Calculated properties

SevenNet-l3i5 (machine-learned potential) gives the Sr-Pt-Sn compound Sr2Pt2Sn (space group C2/c) (remark: without LO-TO splitting) a highest Γ-point phonon frequency of 149 cm^-1. DFT-PBEsol gives MgBeZn2O4 (space group I-42m) (remark: without LO-TO splitting) a highest Γ-point phonon frequency of 658 cm^-1. DFT-PBEsol gives Fe4Pt2Pd3 (space group C2/m) (remark: without LO-TO splitting) a highest Γ-point phonon frequency of 251 cm^-1. DFT-PBEsol predicts that B2Ba2CoO6 (space group C2/m) (remark: not the ground state; without LO-TO splitting) has a highest Γ-point phonon frequency of 1205 cm^-1. MACE-MPA-0 (machine-learned potential) gives Pb5S3SeTe (space group Imm2) (remark: without LO-TO splitting) a highest Γ-point phonon frequency of 234 cm^-1. PET-OMat-S (machine-learned potential) gives the V-Rh-Pt compound V2RhPt3 (space group Pmm2) (remark: without LO-TO splitting) a highest Γ-point phonon frequency of 229 cm^-1. PET-OMat-S (machine-learned potential) predicts that Ta4MoCr (space group P4/mmm) (remark: without LO-TO splitting) has a highest Γ-point phonon frequency of 243 cm^-1. DFT-PBEsol gives the Mo-Ru-Ni compound Mo2RuNi (space group I4/mmm) (remark: without LO-TO splitting) a highest Γ-point phonon frequency of 244 cm^-1.